Simulation summary

1. m-ZrO2, Mg_Zr-Ti_Zr pair, charge -1, spin 1/2, about C1 symmetry, nucleus: Zr with 7 O at 2.03 to 2.26 Å, 2.21 Å from the atom with the most spin: DD-PBE0 on HSE06 geometries (remark: this charge is never the stable one; the isotropic part lacks core polarization) axial ⁹¹Zr hyperfine coupling b (A∥ = a + 2b) 0.58 MHz
2. HfZrO4 (space group Pc), Mn on Hf's site, polar orthorhombic phase, Hf and Zr in alternate (001) planes, charge 0, spin 3/2, about C1 symmetry, nucleus: Zr with 7 O at 2.03 to 2.31 Å, 3.38 Å from the atom with the most spin: r2SCAN on HSE06 geometries (remark: hardly checked against measurements for such a metal; the isotropic part lacks core polarization; in a test radical the isotropic part was over 25% off the all-electron value) axial ⁹¹Zr hyperfine coupling b (A∥ = a + 2b) -0.39 MHz